Computed values

We ran scalar-relativistic CCSD(T) on an isolated pair of neutral Ar and Br atoms (lowest electronic state found, head-on collision, by centre-of-mass energy) (remark: not checked against measurements) and found that its distance of closest approach (at 1000 eV) is 0.532 Å.
We ran hybrid DFT (HSE06) on a rhodium substitutional on hafnium (Rh_{Hf}) in m-HfO2 (μ_tot(q = -1) = 0 μB, μ_tot(q = -2) = 1 μB) (remark: the carrier changes its orbital on the way; from an extrapolated curve; such barriers missed their lab check, and real ones can be far lower) and found that its classical capture barrier from the configuration-coordinate curves (electron capture at charge -1) is 0.01 eV.